formula & symmetry & theory & result \\
\hline
hexagonal AgAl₃NiPtZr₃ & P-6 & DFT-r2SCAN & bulk modulus B 142 GPa \\
tetragonal C₄HgN₄NiS₄ & I-4 & vdW-DF-C09 & net magnetic moment μ 0.14 μB per atom \\